(100)-oriented TiN with 1.4 × 10¹⁴ chlorine atoms/cm² added to its bare surface, recoil ejection of TiCl from the surface, one run with TiCl recoiling as a unit at an initial 8.739 eV along the outward normal, bound to the surface by 5 Ti–N bonds, its Ti starting 2.35 Å below the uppermost atom, 0.71 nm² supercell at 0 K; r2SCAN molecular dynamics; peak force opposing TiCl ejection: 4.27 eV/Å; increase in TiCl height at maximum force F_max: 1.28 Å; ejection angle from the surface normal as the TiCl clears the surface: 10 deg; in-plane centre-of-mass kinetic energy of the TiCl group as it comes free: 0.01 eV; internal kinetic energy of TiCl at the moment of escape: 0.09 eV; slab kinetic energy at the moment of TiCl escape: 0.76 eV